DFT results

r2SCAN meta-GGA run on amorphous form of InGaZnO4, O atom (bonded to 2 In, 1 Ga and 1 Zn; to 2 In and 1 Ga without the defect; 3.50 Å from the defect) at interstitial H (charge -1; as a hydroxyl; nearest metals Ga at 2.5 Å, In at 2.7 Å, In at 2.9 Å, In at 2.9 Å and Zn at 3.0 Å) (remark: such values missed their lab check; a learned potential made the glass; it may ionize in a larger cell; metals trap two of the electrons, and in HSE06 such forms are almost never as stable as charge +1; includes a lasting rearrangement of the glass; the sign means little, as η is near 1) finished: ¹⁷O QCC (C_Q) = 3.61 MHz, quadrupolar asymmetry parameter η_Q = 0.92
r2SCAN meta-GGA run on amorphous In-Ga-Zn-O (In:Ga:Zn = 2:1:1), O atom (bonded to 2 In, 1 Ga and 1 Zn; 2.53 Å from the defect) at interstitial H (charge -1; as H on metal; nearest metals Ga at 1.8 Å, In at 2.1 Å, Zn at 2.6 Å, Zn at 2.7 Å and In at 3.0 Å) (remark: such values missed their lab check; a learned potential made the glass; usually not the lowest form at this charge) finished: ¹⁷O QCC (C_Q) = -1.45 MHz, quadrupolar asymmetry parameter η_Q = 0.66